1. diopside (calcium magnesium disilicate) in No. 15, (11$\bar{1}$) face: r2SCAN meta-GGA surface energy 1.22 J/m2
2. trigonal Zr$_{14}$Nb$_3$C$_{16}$O$_2$ in No. 164: r2SCAN meta-GGA formation energy -1.15 eV/atom
3. monoclinic Li$_3$Mo$_4$O$_8$ in No. 3: r2SCAN+U volume 10.9 Å³/atom
4. UO2(SO4) in C2/m: HSE06 hybrid DFT calculated least direct gap 4.77 eV
5. triclinic Cd$_3$Zn$_7$Al$_4$Se$_{15}$ in No. 1, neutral Cd-site vacancy ($\mathrm{V_{Cd}}$), cadmium-rich environment: r2SCAN meta-GGA formation energy 0.23 eV
6. cubic VPt$_3$ in No. 221, NM calculation: r2SCAN meta-GGA density 18.01 g/cm³, cohesive energy 5.84 eV/atom, states at Fermi level 1.898 per eV per atom
7. orthorhombic Sr$_2$FeAlO$_5$ in No. 46, element: O: r2SCAN+U energy of a vacancy of O in a face 2.14 eV
8. trigonal Zr$_4$Pt$_2$C$_3$ in No. 164: r2SCAN meta-GGA density 9.74 g/cm³, energy above competing phases 191 meV/atom, cohesive energy 7.19 eV/atom, states at Fermi level 0.41 per eV per atom
9. Pb2Bi2Cu2O4TeSe in P4mm, (001) surface: r2SCAN+rVV10 surface energy 0.21 J/m2
10. zinc-blende aluminum monophosphide: r2SCAN meta-GGA magnetic moment 0.00 μB/atom
11. triclinic Ba$_7$Bi$_2$Te$_4$ in No. 1, (011) face: r2SCAN+rVV10 (remark: perhaps lowered by a distortion) surface energy 0.56 J/m2
12. Ti2Co2SnTe in P-4m2: r2SCAN+rVV10 formation energy -0.56 eV/atom
13. MnIn17Ga18As35Se in Pm: r2SCAN+rVV10 volume 25.1 Å³/atom
14. LiIrSi2O6 in C2/c, (110) surface: r2SCAN meta-GGA surface energy 1.47 J/m2
15. Cd2InGaGe2N6 in P1, carriers: electrons: HSE06 with spin-orbit coupling where it matters, at 300 K density-of-states mass of the electrons in HSE06 0.17 mₑ
16. CsSc3ReRuSn in I4/mmm: r2SCAN meta-GGA volume 25.9 Å³/atom